With PET-OMat-S (machine-learned potential), we obtain for Mo3As2P [P-62c, no. 190] an energy of formation of -0.35 eV/atom. With MS1, we obtain for PdAuCuSn2 [P3m1, no. 156] a density of states within about 0.2 eV of the Fermi level of 0.271 states/eV per atom.